## C3H4N2O2 (C2/c)
HSE06 results
calculated minimum direct band gap: 5.56 eV
calculated electronic band gap E_g with SOC included: 5.56 eV